Computed values

We ran r2SCAN on La2Pt4CuSb3 (space group P-4m2) and found that its unscreened Drude ħω_p is 3.52 eV, its lowest of the three principal unscreened plasma energies is 2.21 eV, its first (lowest) plasmon energy is 13.16 eV, its α_s (opaque sample) is 49 %, its daylight transmittance of a 10 nm film is 29 % and its width of the photon-energy range with hyperbolic dispersion is 0.00 eV.
When Mn2SrCl6 (space group No. 162) is calculated with r2SCAN+U+rVV10, the avg. Bader vol. (Sr) is 19.1 Å³, the avg. Bader vol. (Mn) is 11.2 Å³ and the avg. Bader vol. (Cl) is 31.2 Å³.